Task: estimate the DFT-r2SCAN result for an O atom (bonded to 3 Ga; 3.93 Å from the defect) at interstitial H (charge +1; as a hydroxyl; nearest metals Ga at 2.3 Å, Ga at 2.3 Å, Ga at 2.5 Å, Ga at 3.3 Å and Ga at 3.3 Å) in amorphous Ga-Zn oxide (Ga:Zn = 5:1) (remark: not checked against measurements; a learned potential made the glass; without the cell's charged background, about 0.2 eV higher per unit of positive charge; with the core hole its sign may differ).
Answer: O 1s binding energy shift without final-state effects, relative to the O average in the defect-free film 0.01 eV and initial-state oxygen 1s core-electron binding energy minus that of the same atom without the defect 0.07 eV

Q: What does DFT-r2SCAN give for an O atom (bonded to 2 Ga and 1 Zn; 2.94 Å from the defect) at an O vacancy (charge 0; the missing O was bonded to 2 Ga and 1 Zn; nearest metals Ga at 1.4 Å, Ga at 1.5 Å, Zn at 2.1 Å, Zn at 3.1 Å and Ga at 3.1 Å) in non-crystalline Ga-Zn oxide of metal composition Ga:Zn = 2:1 (remark: not checked against measurements; a learned potential made the glass; with the core hole its sign may differ)?
A: The O 1s binding energy shift without final-state effects, relative to the O average in the defect-free film is -0.30 eV and the initial-state oxygen 1s core-electron binding energy minus that of the same atom without the defect is 0.05 eV.

Q: What does DFT-r2SCAN give for an O atom (bonded to 4 In; 3.03 Å from the defect) at an O vacancy holding one H (charge -1; as H on metal; the missing O was bonded to 2 In and 2 Zn; nearest metals In at 1.6 Å, In at 2.0 Å, Zn at 2.1 Å, Zn at 3.2 Å and Zn at 3.5 Å) in amorphous oxide with a metal composition of In:Ga:Zn = 5:1:3 (remark: not checked against measurements; a learned potential made the glass; metals trap two of the electrons, and in HSE06 such forms are almost never as stable as charge +1; without the cell's charged background, about 0.2 eV higher per unit of positive charge; with the core hole its sign may differ)?
A: The O 1s binding energy shift without final-state effects, relative to the O average in the defect-free film is 0.32 eV and the initial-state oxygen 1s core-electron binding energy minus that of the same atom without the defect is 0.11 eV.

Task: estimate the DFT-r2SCAN result for an O atom (bonded to 3 Zn; 3.88 Å from the defect) at interstitial H (charge -1; as a hydroxyl; nearest metals Ga at 2.5 Å, Zn at 2.6 Å, Zn at 2.7 Å, Zn at 2.8 Å and Ga at 2.8 Å) in non-crystalline Ga-Zn oxide of metal composition Ga:Zn = 1:2 (remark: not checked against measurements; a learned potential made the glass; metals trap two of the electrons, and in HSE06 such forms are almost never as stable as charge +1; without the cell's charged background, about 0.2 eV higher per unit of positive charge; with the core hole its sign may differ).
Answer: O 1s binding energy shift without final-state effects, relative to the O average in the defect-free film -0.49 eV and initial-state oxygen 1s core-electron binding energy minus that of the same atom without the defect 0.24 eV

Task: estimate the DFT-r2SCAN result for an O vacancy (charge 0) in amorphous In-Zn oxide (In:Zn = 5:1) (remark: not checked against measurements; a learned potential made the glass; with the core hole its sign may differ; most sites may ionize in a larger cell; some sites aren't minima in HSE06; some sites include a lasting rearrangement of the glass).
Answer: initial-state O 1s ⟨EB(with defect) − EB(without defect)⟩ over the same O atoms within 4 Å of the defect (average of 21 sites) 0.06 eV, initial-state O 1s core-level shift (CLS) in binding energy, averaged over O within a 4 Å radius of the defect versus the same atoms in the pristine host, lowest among 21 defect sites -0.18 eV, ΔBE(O 1s) (initial state, with defect minus without for the same atoms, mean over O at r ≤ 4 Å from the defect, max over 21 sites) 0.22 eV and 1σ spread of the initial-state O 1s core-level shift over 21 defect sites, each averaged over all O within 4 Å of the defect, referenced to the same atoms without the defect 0.09 eV

Q: What does DFT-r2SCAN give for an O atom (bonded to 3 In and 1 Ga; 3.24 Å from the defect) at an O vacancy holding one H (charge +1; as H on metal; the missing O was bonded to 2 In and 2 Ga; nearest metals Ga at 1.8 Å, In at 2.2 Å, Ga at 2.3 Å, In at 2.4 Å and Ga at 3.4 Å) in amorphous In-Ga oxide (In:Ga = 2:1) (remark: not checked against measurements; a learned potential made the glass; the structure isn't a minimum in HSE06; without the cell's charged background, about 0.2 eV higher per unit of positive charge; with the core hole its sign may differ)?
A: The O 1s binding energy shift without final-state effects, relative to the O average in the defect-free film is 0.10 eV and the initial-state oxygen 1s core-electron binding energy minus that of the same atom without the defect is 0.13 eV.

Q: What does DFT-r2SCAN give for an O atom (bonded to 4 In; 3.30 Å from the defect) at an O vacancy holding one H (charge -1; as H on metal; the missing O was bonded to 4 In; nearest metals In at 1.9 Å, In at 1.9 Å, In at 2.2 Å, In at 2.7 Å and In at 3.9 Å) in amorphous oxide with a metal composition of In:Ga:Zn = 4:1:1 (remark: not checked against measurements; a learned potential made the glass; it may ionize in a larger cell; metals trap two of the electrons, and in HSE06 such forms are almost never as stable as charge +1; without the cell's charged background, about 0.2 eV higher per unit of positive charge; with the core hole its sign may differ)?
A: The O 1s binding energy shift without final-state effects, relative to the O average in the defect-free film is -0.17 eV and the initial-state oxygen 1s core-electron binding energy minus that of the same atom without the defect is -0.16 eV.

Q: What does DFT-r2SCAN give for an O atom (bonded to 3 In and 1 Ga; 2.41 Å from the defect) at an O vacancy (charge +2; the missing O was bonded to 2 In, 1 Ga and 1 Zn; nearest metals In at 2.1 Å, Ga at 2.2 Å, In at 2.3 Å, Zn at 2.6 Å and In at 3.2 Å) in amorphous oxide with a metal composition of In:Ga:Zn = 2:3:1 (remark: not checked against measurements; a learned potential made the glass; without the cell's charged background, about 0.2 eV higher per unit of positive charge; with the core hole its sign may differ)?
A: The O 1s binding energy shift without final-state effects, relative to the O average in the defect-free film is 0.18 eV and the initial-state oxygen 1s core-electron binding energy minus that of the same atom without the defect is 0.43 eV.

Q: What does DFT-r2SCAN give for an O atom (bonded to 2 In and 1 Ga; 3.23 Å from the defect) at an O vacancy (charge +2; the missing O was bonded to 1 In, 1 Ga and 2 Zn; nearest metals In at 2.2 Å, Zn at 2.3 Å, Ga at 2.5 Å, Zn at 2.6 Å and In at 3.6 Å) in amorphous oxide with a metal composition of In:Ga:Zn = 3:2:1 (remark: not checked against measurements; a learned potential made the glass; includes a lasting rearrangement of the glass; without the cell's charged background, about 0.2 eV higher per unit of positive charge; with the core hole its sign may differ)?
A: The O 1s binding energy shift without final-state effects, relative to the O average in the defect-free film is 0.50 eV and the initial-state oxygen 1s core-electron binding energy minus that of the same atom without the defect is 0.17 eV.

Q: What does DFT-r2SCAN give for an O atom (bonded to 4 Zn; 3.61 Å from the defect) at interstitial H (charge -1; as H on metal; nearest metals Zn at 1.7 Å, Zn at 2.0 Å, In at 2.0 Å, In at 2.8 Å and Zn at 3.3 Å) in non-crystalline In-Zn oxide of metal composition In:Zn = 1:2 (remark: not checked against measurements; a learned potential made the glass; it may ionize in a larger cell; usually not the lowest form at this charge; without the cell's charged background, about 0.2 eV higher per unit of positive charge; with the core hole its sign may differ)?
A: The O 1s binding energy shift without final-state effects, relative to the O average in the defect-free film is 0.26 eV and the initial-state oxygen 1s core-electron binding energy minus that of the same atom without the defect is -0.14 eV.

Task: estimate the DFT-r2SCAN result for an O atom (bonded to 1 In, 1 Ga and 1 Zn; 3.95 Å from the defect) at interstitial H (charge -1; as a hydroxyl; nearest metals Zn at 2.4 Å, Ga at 2.6 Å, Zn at 2.6 Å, Ga at 2.7 Å and Zn at 2.8 Å) in amorphous oxide with a metal composition of In:Ga:Zn = 1:1:4 (remark: not checked against measurements; a learned potential made the glass; the structure isn't a minimum in HSE06; it may ionize in a larger cell; metals trap two of the electrons, and in HSE06 such forms are almost never as stable as charge +1; includes a lasting rearrangement of the glass; without the cell's charged background, about 0.2 eV higher per unit of positive charge; with the core hole its sign may differ).
Answer: O 1s binding energy shift without final-state effects, relative to the O average in the defect-free film -0.36 eV and initial-state oxygen 1s core-electron binding energy minus that of the same atom without the defect -0.23 eV

Q: What does DFT-r2SCAN give for an O atom (bonded to 1 Ga and 2 Zn; 3.90 Å from the defect) at interstitial H (charge -1; as H on metal; nearest metals Ga at 1.6 Å, Zn at 2.1 Å, Ga at 2.9 Å, Zn at 3.0 Å and Zn at 3.3 Å) in non-crystalline Ga-Zn oxide of metal composition Ga:Zn = 1:1 (remark: not checked against measurements; a learned potential made the glass; usually not the lowest form at this charge; without the cell's charged background, about 0.2 eV higher per unit of positive charge; with the core hole its sign may differ)?
A: The O 1s binding energy shift without final-state effects, relative to the O average in the defect-free film is -0.39 eV and the initial-state oxygen 1s core-electron binding energy minus that of the same atom without the defect is -0.26 eV.

Task: estimate the DFT-r2SCAN result for an O atom (bonded to 2 In and 2 Zn; 3.18 Å from the defect) at an O vacancy with one H 2.2 Å away (charge -1; as H on metal; the missing O was bonded to 2 In and 2 Ga; the metals nearest to the vacant site are In at 1.5 Å, Zn at 1.7 Å, In at 2.3 Å, Ga at 2.8 Å and Ga at 3.7 Å) in amorphous oxide with a metal composition of In:Ga:Zn = 4:2:3 (remark: not checked against measurements; a learned potential made the glass; metals trap two of the electrons, and in HSE06 such forms are almost never as stable as charge +1; without the cell's charged background, about 0.2 eV higher per unit of positive charge; with the core hole its sign may differ).
Answer: O 1s binding energy shift without final-state effects, relative to the O average in the defect-free film -0.28 eV and initial-state oxygen 1s core-electron binding energy minus that of the same atom without the defect 0.06 eV

Q: What does DFT-r2SCAN give for an O atom (bonded to 4 Zn; 2.91 Å from the defect) at an O vacancy holding one H (charge -1; as H on metal; the missing O was bonded to 4 Zn; nearest metals Zn at 1.6 Å, Zn at 1.7 Å, Zn at 1.7 Å, Zn at 2.2 Å and Zn at 3.5 Å) in amorphous Ga-Zn oxide (Ga:Zn = 1:5) (remark: not checked against measurements; a learned potential made the glass; metals trap two of the electrons, and in HSE06 such forms are almost never as stable as charge +1; without the cell's charged background, about 0.2 eV higher per unit of positive charge; with the core hole its sign may differ)?
A: The O 1s binding energy shift without final-state effects, relative to the O average in the defect-free film is 0.27 eV and the initial-state oxygen 1s core-electron binding energy minus that of the same atom without the defect is 0.10 eV.

Task: estimate the DFT-r2SCAN result for an O atom (bonded to 2 In and 2 Zn; 3.47 Å from the defect) at interstitial H (charge +1; as a hydroxyl; nearest metals In at 2.6 Å, In at 2.6 Å, In at 2.6 Å, Ga at 2.7 Å and In at 2.8 Å) in amorphous oxide with a metal composition of In:Ga:Zn = 3:1:1 (remark: not checked against measurements; a learned potential made the glass; includes a lasting rearrangement of the glass; without the cell's charged background, about 0.2 eV higher per unit of positive charge; with the core hole its sign may differ).
Answer: O 1s binding energy shift without final-state effects, relative to the O average in the defect-free film 0.07 eV and initial-state oxygen 1s core-electron binding energy minus that of the same atom without the defect 0.24 eV

Task: estimate the DFT-r2SCAN result for an O atom (bonded to 2 In and 1 Ga; to 3 In and 1 Ga without the defect; 2.38 Å from the defect) at interstitial H (charge +1; as a hydroxyl; nearest metals In at 2.5 Å, In at 2.6 Å, In at 2.7 Å, Ga at 2.7 Å and Zn at 3.0 Å) in amorphous oxide with a metal composition of In:Ga:Zn = 5:1:6 (remark: not checked against measurements; a learned potential made the glass; without the cell's charged background, about 0.2 eV higher per unit of positive charge; with the core hole its sign may differ).
Answer: O 1s binding energy shift without final-state effects, relative to the O average in the defect-free film -0.40 eV and initial-state oxygen 1s core-electron binding energy minus that of the same atom without the defect 0.06 eV

Q: What does DFT-r2SCAN give for an O atom (bonded to 1 In and 3 Zn; 3.56 Å from the defect) at interstitial H (charge -1; as a hydroxyl; nearest metals Zn at 2.5 Å, Zn at 2.6 Å, Zn at 2.7 Å, Zn at 2.7 Å and In at 2.9 Å) in non-crystalline In-Zn oxide of metal composition In:Zn = 1:3 (remark: not checked against measurements; a learned potential made the glass; it may ionize in a larger cell; metals trap two of the electrons, and in HSE06 such forms are almost never as stable as charge +1; includes a lasting rearrangement of the glass; without the cell's charged background, about 0.2 eV higher per unit of positive charge; with the core hole its sign may differ)?
A: The O 1s binding energy shift without final-state effects, relative to the O average in the defect-free film is -0.18 eV and the initial-state oxygen 1s core-electron binding energy minus that of the same atom without the defect is -0.15 eV.

Task: estimate the DFT-r2SCAN result for an O atom (bonded to 3 Ga; 3.12 Å from the defect) at an O vacancy with one H 2.4 Å away (charge -1; as H on metal; the missing O was bonded to 3 Ga; the metals nearest to the vacant site are Ga at 1.4 Å, Zn at 2.0 Å, Ga at 2.3 Å, Zn at 3.0 Å and Ga at 3.2 Å) in amorphous oxide with a metal composition of In:Ga:Zn = 1:2:1 (remark: not checked against measurements; a learned potential made the glass; metals trap two of the electrons, and in HSE06 such forms are almost never as stable as charge +1; without the cell's charged background, about 0.2 eV higher per unit of positive charge; with the core hole its sign may differ).
Answer: O 1s binding energy shift without final-state effects, relative to the O average in the defect-free film 0.09 eV and initial-state oxygen 1s core-electron binding energy minus that of the same atom without the defect 0.22 eV

Task: estimate the DFT-r2SCAN result for an O atom (bonded to 3 Ga; 3.08 Å from the defect) at an O vacancy holding one H (charge -1; as H on metal; the missing O was bonded to 4 Ga; nearest metals Ga at 1.4 Å, Ga at 1.8 Å, Ga at 2.3 Å, Ga at 2.5 Å and Ga at 3.3 Å) in non-crystalline In-Ga oxide of metal composition In:Ga = 1:5 (remark: not checked against measurements; a learned potential made the glass; it may ionize in a larger cell; metals trap two of the electrons, and in HSE06 such forms are almost never as stable as charge +1; without the cell's charged background, about 0.2 eV higher per unit of positive charge; with the core hole its sign may differ).
Answer: O 1s binding energy shift without final-state effects, relative to the O average in the defect-free film 0.23 eV and initial-state oxygen 1s core-electron binding energy minus that of the same atom without the defect -0.32 eV

Task: estimate the DFT-r2SCAN result for an O atom (bonded to 1 In, 1 Ga and 2 Zn; 2.79 Å from the defect) at an O vacancy holding one H (charge -1; as H on metal; the missing O was bonded to 2 Ga and 2 Zn; nearest metals Ga at 1.6 Å, Zn at 1.7 Å, Zn at 2.0 Å, Ga at 2.5 Å and Zn at 3.4 Å) in amorphous InGaZnO4 (cooled at 3 K/ps) (remark: not checked against measurements; a learned potential made the glass; it may ionize in a larger cell; metals trap two of the electrons, and in HSE06 such forms are almost never as stable as charge +1; without the cell's charged background, about 0.2 eV higher per unit of positive charge; with the core hole its sign may differ).
Answer: O 1s binding energy shift without final-state effects, relative to the O average in the defect-free film -0.16 eV and initial-state oxygen 1s core-electron binding energy minus that of the same atom without the defect -0.04 eV

Q: What does DFT-r2SCAN give for an O atom (bonded to 1 In, 2 Ga and 1 Zn; 3.18 Å from the defect) at an O vacancy (charge 0; the missing O was bonded to 3 Ga; nearest metals Ga at 1.4 Å, Ga at 1.7 Å, Ga at 2.0 Å, Ga at 3.3 Å and Ga at 3.7 Å) in amorphous oxide with a metal composition of In:Ga:Zn = 1:4:1 (remark: not checked against measurements; a learned potential made the glass; includes a lasting rearrangement of the glass; with the core hole its sign may differ)?
A: The O 1s binding energy shift without final-state effects, relative to the O average in the defect-free film is 0.10 eV and the initial-state oxygen 1s core-electron binding energy minus that of the same atom without the defect is 0.14 eV.

Q: What does DFT-r2SCAN give for an O atom (bonded to 4 In; 3.82 Å from the defect) at interstitial H (charge +1; as a hydroxyl; nearest metals In at 2.7 Å, In at 2.7 Å, In at 2.7 Å, In at 3.2 Å and In at 3.8 Å) in In2O3 in the amorphous state (remark: not checked against measurements; a learned potential made the glass; the structure isn't a minimum in HSE06; without the cell's charged background, about 0.2 eV higher per unit of positive charge; with the core hole its sign may differ)?
A: The O 1s binding energy shift without final-state effects, relative to the O average in the defect-free film is -0.04 eV and the initial-state oxygen 1s core-electron binding energy minus that of the same atom without the defect is 0.20 eV.

Q: What does DFT-r2SCAN give for an O atom (bonded to 1 In and 2 Ga; 3.43 Å from the defect) at an O vacancy (charge 0; the missing O was bonded to 1 In and 2 Ga; nearest metals Ga at 1.5 Å, Ga at 1.7 Å, In at 2.3 Å, In at 3.5 Å and In at 3.6 Å) in non-crystalline In-Ga oxide of metal composition In:Ga = 1:1 (remark: not checked against measurements; a learned potential made the glass; with the core hole its sign may differ)?
A: The O 1s binding energy shift without final-state effects, relative to the O average in the defect-free film is -0.62 eV and the initial-state oxygen 1s core-electron binding energy minus that of the same atom without the defect is -0.19 eV.

Task: estimate the DFT-r2SCAN result for an O atom (bonded to 1 In and 2 Ga; 2.96 Å from the defect) at an O vacancy holding one H (charge -1; as H on metal; the missing O was bonded to 1 In and 3 Zn; nearest metals In at 1.6 Å, Zn at 2.0 Å, Zn at 2.0 Å, Zn at 2.2 Å and Zn at 3.1 Å) in amorphous In-Ga-Zn oxide (In:Ga:Zn = 2:1:3) (remark: not checked against measurements; a learned potential made the glass; it may ionize in a larger cell; metals trap two of the electrons, and in HSE06 such forms are almost never as stable as charge +1; without the cell's charged background, about 0.2 eV higher per unit of positive charge; with the core hole its sign may differ).
Answer: O 1s binding energy shift without final-state effects, relative to the O average in the defect-free film 0.14 eV and initial-state oxygen 1s core-electron binding energy minus that of the same atom without the defect -0.13 eV